Be₃Te₂I₂ (#122) was studied in HSE, where its theoretical min. direct gap equals 3.41 eV.
Within HSE, GaSrSiH (#156) is found to have a theoretical min. direct gap of 1.73 eV.
Within HSE, Al₂ZnS₄ (#1) is found to have a theoretical min. direct gap of 3.47 eV.
CsCaAs (P4/nmm) was studied in HSE, where its theoretical min. direct gap equals 2.52 eV.